Calculated properties

According to DFT (r2SCAN), PtAg3 (space group No. 221) has an avg. Fermi velocity vF of 9.449 10⁵ m/s, an intraband plasma frequency ωp (isotropic average) of 7.126 eV and a direction-averaged ρλ of 10.61 10⁻¹⁶ Ω m². According to DFT-PBEsol, EuGe2-type BaSi2 (under 4 GPa pressure) has an avg. Fermi velocity vF of 5.851 10⁵ m/s, an intraband plasma frequency ωp (isotropic average) of 4.410 eV, an in-plane Drude plasma frequency of 4.762 eV, a c-axis unscreened plasma energy of 3.605 eV, a direction-averaged ρλ of 17.92 10⁻¹⁶ Ω m² and an in-plane ρλ product of 15.93 10⁻¹⁶ Ω m². At the DFT-PBEsol level, Pd3Zn (space group No. 47) shows an avg. Fermi velocity vF of 3.009 10⁵ m/s, an intraband plasma frequency ωp (isotropic average) of 5.289 eV and a direction-averaged ρλ of 9.177 10⁻¹⁶ Ω m². At the WC level, MgMoRh2 (space group No. 123) (remark: doubtful) shows an avg. Fermi velocity vF of 4.883 10⁵ m/s. According to DFT-PBEsol, B2 MnPd (space group Pm-3m) (+1.2% biaxial strain in the (001) plane) (remark: not the ground state; doubtful) has an avg. Fermi velocity vF of 5.239 10⁵ m/s and an elastic strain energy of -3.510 meV per atom. At the DFT (r2SCAN) level, NbRuMo2 (space group No. 216) (remark: doubtful) shows an avg. Fermi velocity vF of 3.443 10⁵ m/s. According to DFT-PBEsol, CeAg2In (space group No. 225) has an avg. Fermi velocity vF of 1.281 10⁵ m/s, a spin polarization near the Fermi level of 74.76 % and a maximum atom-resolved spin moment of 0.640 μB. In experiments on CeAg2In (Fm-3m), the ordered moment is 0.95 μB (L21 Heusler, for Ce, 2 K, neutron diffraction). According to LAK, L12-ordered CrPt3 ((001) in-plane biaxial strain of -0.75%) (remark: doubtful) has an avg. Fermi velocity vF of 2.980 10⁵ m/s.